With RPBE, we obtain for the B2 RhZn(110) surface a RPBE-calculated carbon adsorption energy ΔE_C* of 1.80 eV, a DFT-RPBE CH3 adsorption energy of 0.96 eV and a relative adsorption energy E_ad(C) − E_ad(CH3) at the RPBE level of 0.83 eV.
Calculations on the (001) surface of Mn2As (space group P4/nmm) (slab: large) with RPBE (remark: relaxed again to a volume 8% smaller than its try's) yield a RPBE-calculated carbon adsorption energy ΔE_C* of 3.55 eV, a RPBE-calculated oxygen adsorption energy ΔE_O* of 1.05 eV and a RPBE adsorption energy difference E_ads(C) − E_ads(O) of 2.50 eV.
With RPBE, we obtain for the (11-22) surface plane of zirconium tantalum carbide Zr3Ta6C8 (space group P-31m) a RPBE-calculated carbon adsorption energy ΔE_C* of 0.64 eV.
Calculations on the thorium monosilicide(010) surface (space group Cmcm) with RPBE yield a RPBE-calculated carbon adsorption energy ΔE_C* of 1.96 eV.
Calculations on the (100) surface plane of Mg2Ir2Zn intermetallic (space group Immm) with RPBE yield a RPBE-calculated carbon adsorption energy ΔE_C* of 2.18 eV.
Calculations on ThCu4Cd intermetallic (space group F-43m) with RPBE yield a RPBE-calculated carbon adsorption energy ΔE_C* of 2.24 eV.
Calculations on the FeB-type hafnium monosilicide(210) surface with RPBE yield a RPBE-calculated carbon adsorption energy ΔE_C* of 2.66 eV.
Calculations on the Mn7SiSb2(001) surface (space group I4mm) (slab: large) with RPBE yield a RPBE-calculated carbon adsorption energy ΔE_C* of 3.33 eV, a RPBE-calculated oxygen adsorption energy ΔE_O* of 1.00 eV and a RPBE adsorption energy difference E_ads(C) − E_ads(O) of 2.33 eV.
Calculations on the (111) surface plane of osmium iridium platinum silicide OsIr3Pt4Si4 (space group P-43m) with RPBE yield a RPBE-calculated carbon adsorption energy ΔE_C* of 1.94 eV.
With RPBE, we obtain for the Mn4GeAs(001) surface (space group P4mm) (slab: large) (remark: relaxed again to a volume 8% smaller than its try's) a RPBE-calculated carbon adsorption energy ΔE_C* of 2.71 eV, a RPBE-calculated oxygen adsorption energy ΔE_O* of 0.66 eV and a RPBE adsorption energy difference E_ads(C) − E_ads(O) of 2.05 eV.
Calculations on TiNi8InGa6 (space group P4/mmm) with RPBE (remark: relaxed again to a volume 8% larger than its try's) yield a RPBE-calculated carbon adsorption energy ΔE_C* of 2.16 eV.
With RPBE, we obtain for the ScRhZrRuTe2(11-20) surface (space group R3m) a RPBE-calculated carbon adsorption energy ΔE_C* of 2.86 eV.